Ni impurity at the hcp Ru (11-21)[1-100] symmetric tilt GB, solute coverage 1.19 atoms/nm² by DFT-r2SCAN (remark: this method missed its lab check) -> E_seg at the most stable site (reference: most stable site in bulk Ru, negative = bound) -0.41 eV